Computed values

| Formula | Space group | System | Functional | Remark | Result |
|---|---|---|---|---|---|
| β-silicon nitride | - | Mn at the Si position, charge -2, spin 5/2, about Cs symmetry, nucleus: Si with 4 N at 1.64 to 1.75 Å, 3.1 Å from the atom with the most spin | r²SCAN on HSE06 geometries | - | spin density integrated over the atom's Voronoi cell 0.015 electrons |
| Si(OEt)4 adsorbed on bare amorphous InGaZnO4 | - | associative (non-dissociative) adsorption at 0.86 nm⁻² | rev-vdW-DF2//r²SCAN+rVV10 | not checked against measurements; one small patch, and a learned potential made the glass; at best metastable, as a reacted form is lower in r2SCAN+rVV10 | E$_{ad}$ (negative values indicate attraction to the surface) -1.94 eV |
| gas-phase dissociative electron attachment e⁻ + SnHMe2 → SnMe2⁻ + H | - | - | ωB97M-V//ωB97X-D3(BJ) | not checked against measurements | thermodynamic threshold (T = 0 K) 1.24 eV |
| TiN(001)/a-SiO$_{2}$/TiN(001) MIM structure with 1.7 added oxygen atoms per nm² | - | added C atom (bonded to 3 Si at 1.74 to 1.81 Å; 2.7 Å into the amorphous SiO2 from the electrode's outer plane) at C on O's site (2.7 Å into the amorphous SiO2 from the electrode's outer plane) in a stack | LAK ΔSCF on r²SCAN geometries | atoms' shifts narrowly missed their lab check; one small model of the interface; atoms move off their sites; the oxide's binding energies are probably too high | BE(C 1s) from the Fermi level after calibration against a single measured line 281.97 eV |
| Cu2O(100) with 5.6 bridging OH per nm² (a model of copper's native oxide) | - | reaction OH* + AcOH → OAc* + H2O (AcOH = acetic acid), 1.43 nm² cell | rev-vdW-DF2//r²SCAN+rVV10 | not checked against measurements | adsorbed-product state energy with respect to the isolated reactants -0.37 eV; net reaction energy with reactants and products at infinite separation -0.10 eV; ΔE$_{des}$ (gaseous product) 0.27 eV |
| a perfect crystal of fcc Ir | - | pulled normal to (113) at 0 K with the lateral lattice held and no shear, in its smallest cell, which allows no slip | DFT (r2SCAN) | not checked against measurements | ideal tensile strength (ITS, max. normal stress) 51.9 GPa |
| gas-phase ion-pair formation e⁻ + InMeCl2 → InCl2⁻ + CH3⁺ + e⁻ | - | - | ωB97M-V//ωB97X-D3(BJ) | not checked against measurements | thermodynamic threshold (T = 0 K) 9.14 eV |
| silicon-I | - | Al–B defect pair (Al$_{Si}$–B$_{Si}$), ground-state configuration in each charge state | DFT (r2SCAN) | the pair may not be bound | charge-state -2 relaxation volume, Fermi level pinned to the valence band edge -13.0 Å3; relaxation volume of the defect with charge -2, electron chemical potential at the CBM -7.3 Å3; rate of change of the formation energy with equibiaxial tensile strain in (001), charge -2, Fermi level at the top of the valence band 99 meV/%; minimum ∂E$_{form}$/∂ε over orientations, uniaxial tension along [110] with lateral relaxation, charge state -2, Fermi level at E$_{v}$ 44 meV/%; maximum strain derivative of the defect formation energy over orientations, uniaxial tension along [110], charge state -2, Fermi level at the VBM 49 meV/% |
| scandium trialuminide | Pm$\bar{3}$m | randomly located hydrogen interstitial defects (H_i), defect-to-lattice-site ratio 5.8:100, DFT site search used to set the initial position | DFT-PBEsol | the interstitials may not be on their most stable site | smallest nearest-neighbour separation between hydrogen atoms 2.46 angstrom; shortest H–Sc distance 2.02 angstrom; shortest H–Al distance 1.81 angstrom; smallest nearest-neighbour separation between scandium atoms 3.95 angstrom; shortest Sc–Al distance 2.73 angstrom; smallest nearest-neighbour separation between aluminum atoms 2.76 angstrom |
| conversion of surface-bound cyclo[CH(O)CHCHCHCHCH] to cyclo[CCHCHCH(O)CHCH] by O adatoms, with OH* as co-product, on Mo(110) | - | - | optB88-vdW//rev-vdW-DF2 | not checked against measurements | reaction energy with each species adsorbed separately 1.23 eV |
| fluorite-type cobalt disilicide | - | Mo at the Co position | DFT-PBEsol | not checked against measurements | ΔE^f (hydrostatic, ΔV/V$_{0}$ = -1.5%) 179 meV; ΔE^f (hydrostatic, ΔV/V$_{0}$ = +1.5%) -174 meV; change in defect formation energy at -2% biaxial strain in the (001) plane, most favorable orientation -18 meV; change in defect formation energy at +2% biaxial strain in the (001) plane, most favorable orientation -542 meV; strain-induced shift in formation energy for the lowest-energy defect orientation, uniaxial stress along [100], -1% strain -93 meV; strain-induced shift in formation energy for the lowest-energy defect orientation, uniaxial stress along [100], +1% strain -88 meV |
| hydroxylated m-ZrO$_{2}$($\bar{1}$11) surface (4.5 bridging OH/nm²) | - | reaction O-H* + Ru(EtCp)2 → O-Ru(EtCp)* + EtCpH (Ru(EtCp)2 = bis(ethylcyclopentadienyl)ruthenium) at a full inhibitor layer of butanal (bound by butanal + H* → C4H9O*; 3.0 per nm²), 1.33 nm² supercell, gas pressure 10 Pa | transition-state theory on optB88-vdW//r²SCAN+rVV10 | not checked against measurements; from a constrained structure, not a true saddle; with estimated vibrations | log10 k$_{fwd}$ (k$_{fwd}$ in s⁻¹, adsorbed reactant) at 250 °C -22.2 |
| Ge-H oxidation of GeH$_{3}$-H by HO$_{2}$⁻(aq) | - | 3 additional explicit water molecules, 1 M etchant, single-step oxidation | DLPNO-CCSD(T)/CBS//B3LYP-D4 plus ωB97M-V/SMD solvation | this method missed its lab check; the change with temperature is unreliable; ωB97M-V's barriers for Ge and SiGe are far above those from measured etch rates | common logarithm of the transition-state theory (TST) rate per bond per second in 1 molar etchant at 80 °C -5.5 |
| positively charged hydrogen interstitial bound to N at the 180° domain wall on the (21$\bar{3}$0) plane of wurtzite GaN | - | IDB* model, kink interval 2½ cells, step mechanism: kink motion, charge: +1, wall area per defect: 87 Å² | PBEsol on r²SCAN+rVV10 geometries | not checked against measurements; uncorrected for its images' field, which can attract the wall | energy barrier for the domain wall to step through the defect in the easier direction 0.758 eV; energy barrier for the domain wall to step through the defect in the harder direction 0.762 eV; ΔE$_{barrier}$ for the DW to pass the defect, overall, easier direction 1.674 eV; overall energy barrier for the domain wall to pass the defect, harder direction 1.730 eV |
| CHCC adsorbed on Al/Co-terminated CoAl(110) | - | - | rev-vdW-DF2 | this method missed its lab check | formation energy relative to CH$_{4}$(g) and H$_{2}$(g) 4.39 eV |
| carbon | Fd$\bar{3}$m | Mg interstitial defect | r²SCAN with HSE06 band edges | the carriers may be the host's own; a lower state may be missing; an unsure finite-size correction | ZPL (e⁻ capture at q = +2) 3.04 eV; lattice relaxation energy for electron capture by the +2 charge state 1.22 eV; mean phonon energy E$_{ph}$ for capture of an electron by the +2 charge state 49 meV; lower bound to the Huang-Rhys S factor for electron capture at a centre in charge state +2 25.2; classical barrier for nonradiative electron capture in the +2 charge state 0.67 eV; PL FWHM (300 K, electron capture, initial charge +2) 0.67 eV |